Computed values

amorphous indium zinc oxide with an atomic In:Zn ratio of 2:1, In atom (bonded to 6 O at 2.14 to 2.25 Å), defect-free, melt-quenched sample 7 by HSE06 on r2SCAN geometries (remark: such values missed their lab check, which had only other elements; a learned potential made the glass) => C_Q (e²qQ/h) of ¹¹⁵In 150 MHz
amorphous 3:2:1 indium-gallium-zinc oxide, In atom (bonded to 6 O at 2.11 to 2.53 Å), defect-free, melt-quenched sample 4 by HSE06 on r2SCAN geometries (remark: such values missed their lab check, which had only other elements; a learned potential made the glass) => C_Q (e²qQ/h) of ¹¹⁵In 201 MHz
amorphous 3:1:1 indium-gallium-zinc oxide, In atom (bonded to 6 O; 3.89 Å from the defect) at interstitial H (charge +1; as a hydroxyl; nearest metals In at 2.3 Å, In at 2.6 Å, In at 2.7 Å, In at 2.9 Å and In at 3.3 Å) by r2SCAN (remark: such values missed their lab check, which had only other elements; a learned potential made the glass; includes a lasting rearrangement of the glass) => C_Q (e²qQ/h) of ¹¹⁵In -223 MHz, EFG asymmetry parameter η 0.39